Q: What does LDA give for tetragonal Ga₂SeS₄ (space group I4/m, #87) (remark: doubtful: it includes the strain energy of another functional's geometry)?
A: The mixing enthalpy with respect to I4/m Ga₂Se₅ and I4/m Ga₂S₅ is -42.47 meV atom⁻¹.